- β-Si₃N₄(0001) (NH₂: 6.0 nm⁻², NH: 6.0 nm⁻²), band of the symmetric N-H stretch of weakly hydrogen-bonded NH2 bonded to Hf and Si (one mode per cell) at the reacting site after the step N-H* + HfBr4 → N-HfBr3* + HBr, 1.5 nm² per periodic cell: r²SCAN+rVV10 (remark: such values missed their lab check in r2SCAN+rVV10; the product may have lower forms; rough for a hydrogen-bonded group) anharmonic wavenumber ν̃_anh (Morse approximation) 3262 cm^-1